HSE06 run on La₂MnPt₃As₄ in P4̄m2, No. 115, spins alternating (110) planes finished: net magnetic moment μ = 0.00 Bohr magnetons per atom